formula & system & theory & remark & ΔE vs. Pca2_1 [meV per formula unit] \\
\hline
monoclinic (P21/c) HfO2 with Sc on 6.25% of the cation sites, compensating vacancies on 1.56% of the O sites and uncompensated vacancies on 1.56% of the O sites & stress-free, one quasi-random Hf30Sc2O62 cell & r2SCAN & not checked against measurements & -55.4 \\
HfO$_2$:Zr (P21/c monoclinic, Zr on 50% of cation sites) with the dopants filling neighbouring cation layers in turn, the layers normal to the b axis of the polar phase & stress-free, Hf16Zr16O64 cell & r²SCAN+rVV10 & not checked against measurements & -38.4 \\
ytterbium-doped tetragonal ZrO$_2$ (space group P42/nmc) with Yb on 6.25% of its cation sites and compensating vacancies on 1.56% of its O sites & stress-free, one quasi-random Zr30Yb2O63 cell & r²SCAN+rVV10 & this method missed its lab check & -0.9 \\
O-deficient, Ca-doped monoclinic ZrO$_2$ (P21/c), 3.12% of cation sites holding Ca and 1.56% of O sites empty for charge neutrality & stress-free, one quasi-random Zr31CaO63 cell & PBEsol & not checked against measurements & -46.7 \\